Computed values

## 3C-silicon carbide [F-43m, no. 216]
HSE06@PBE results
calculated energy band gap: 2.26 eV
experimental value: band gap 2.3 eV (3C, indirect)

## HfTiZr2O8 [Immm], on the lattice of HfTiGe2O8
B3LYP results
calculated energy band gap: 4.81 eV

## YZnIn [Imma]
r²SCAN results
calculated energy band gap: 0.00 eV

## zinc-blende ZnS [F-43m], +0.75% uniaxial strain along [111]
GW (G0W0@PBE) results
calculated energy band gap: 3.30 eV
experimental value: unstrained ZnS (sphalerite, F-43m): band gap 3.6 eV (at Γ)

## cubic potassium tin iodide
r²SCAN results
calculated energy band gap: 0.40 eV

## GaAlAs2 [P3m1]
PW91 results
calculated energy band gap: 0.74 eV

## wurtzite tin carbide [P63mc, no. 186]
HSE06+SOC results
calculated energy band gap: 1.81 eV

## CsCl-type rubidium bromide [Pm-3m, no. 221]
GW (G0W0@PBE) results
calculated energy band gap: 6.59 eV
experimental value: RbBr (Fm-3m): band gap 7.7 eV (single crystal)

## CaLaScO4 [I4mm, no. 107]
GGA-PBEsol results
calculated energy band gap: 2.35 eV

## ordered W0.25Mo0.75N [P-6m2, no. 187], [0001] axis strained uniaxially by -4.5%
GGA-PBEsol results
calculated energy band gap: 0.00 eV

## BaSrZr2O6 [P4/mmm], +6.75% shear strain between [100] and [001]
PBE0@PBE results
calculated energy band gap: 5.53 eV

## Mg3CdZn2O6 [P3m1], -0.5% uniaxial strain along [11-20]
PBE+D3(BJ) results
calculated energy band gap: 0.61 eV